We ran r²SCAN on an In atom (with a share of the trapped electrons; neighbours O at 2.23, 2.31 and 2.32 Å; nearest metal Zn at 3.07 Å; 4.09 Å from the defect) at interstitial H (charge -1; as a hydroxyl; nearest metals Zn at 2.3 Å, In at 2.5 Å, Zn at 2.6 Å, In at 2.8 Å and In at 2.8 Å) in amorphous phase of In-Ga-Zn-O with 2:1:3 cation stoichiometry (remark: a learned potential made the glass; it may ionize in a larger cell; metals trap two of the electrons, and in HSE06 such forms are almost never as stable as charge +1) and found that its gain ΔNs in sphere-integrated s-state occupation, referenced to the same atom in the defect-free system is 0.31.
When a Zn atom (with a share of the trapped electrons; neighbours O at 1.89, 1.95 and 2.09 Å; nearest metal In at 2.61 Å; 3.49 Å from the defect) at interstitial H (charge -1; as a hydroxyl; nearest metals Ga at 2.3 Å, Ga at 2.5 Å, Ga at 2.5 Å, Ga at 2.9 Å and In at 3.3 Å) in amorphous phase of In-Ga-Zn-O with 1:4:1 cation stoichiometry is calculated with r²SCAN (remark: a learned potential made the glass; metals trap two of the electrons, and in HSE06 such forms are almost never as stable as charge +1; includes a lasting rearrangement of the glass), the gain ΔNs in sphere-integrated s-state occupation, referenced to the same atom in the defect-free system is 0.07.